Calculated properties

- Cu2LuSi2 [I4/mmm, tetragonal]: r2SCAN shear modulus 79 GPa, modulus of elasticity 196 GPa
- InCu2Y2 [P4/mbm, tetragonal]: r2SCAN shear modulus 33 GPa, modulus of elasticity 87 GPa
- inverse perovskite SnNd3N: r2SCAN shear modulus 54 GPa, modulus of elasticity 133 GPa
- ZrGeSb [P4/nmm, tetragonal]: PBEsol shear modulus 81 GPa, modulus of elasticity 196 GPa
- Ti3PN [Cmcm]: r2SCAN shear modulus 123 GPa, modulus of elasticity 307 GPa
- Ta2ZrC [Cmmm, orthorhombic]: r2SCAN+rVV10 shear modulus 59 GPa, modulus of elasticity 161 GPa
- Al47Sc16Ca [I4/mmm, tetragonal]: r2SCAN shear modulus 74 GPa, modulus of elasticity 175 GPa
- Ga4AsP3 [P-43m, cubic]: r2SCAN shear modulus 55 GPa, modulus of elasticity 136 GPa
- calcium zirconate [R-3, rhombohedral]: r2SCAN shear modulus 63 GPa, modulus of elasticity 164 GPa [experimental value: CaZrO3 (Pnma): Young's modulus = 180 GPa (ceramic)]
- Ag2TeBr6 [P21/c, monoclinic]: r2SCAN+rVV10 shear modulus 7 GPa, modulus of elasticity 18 GPa
- Au3Zr4 [I4/mmm, tetragonal]: r2SCAN shear modulus 53 GPa, modulus of elasticity 141 GPa
- ZrAg2Te3 [C2/m, monoclinic]: r2SCAN+rVV10 shear modulus 18 GPa, modulus of elasticity 47 GPa
- Mg15AgSi16O48 [Cmm2, orthorhombic]: r2SCAN shear modulus 121 GPa, modulus of elasticity 307 GPa
- C14 Mg2Sr [P63/mmc, hexagonal]: PBEsol shear modulus 17 GPa, modulus of elasticity 42 GPa
- TiCu16Y7O32 [P1, triclinic]: r2SCAN+U shear modulus 72 GPa, modulus of elasticity 191 GPa
- MgCa2O3 [P-3m1, trigonal]: r2SCAN shear modulus 83 GPa, modulus of elasticity 205 GPa